Compound	Symmetry	Case	Method	Remark	Substitution energy [eV]
SnSi11	P3m1	P substituting for Si (site 7 of 11), 1 in 44	DFT-PBEsol	doubtful: it includes the strain energy of another functional's geometry	0.22
ordered Ge0.5Si2Sn0.5C2	Cm	substitutional In impurity at the Si site (site 1 of 4), 1 in 12	DFT-PBE	-	1.36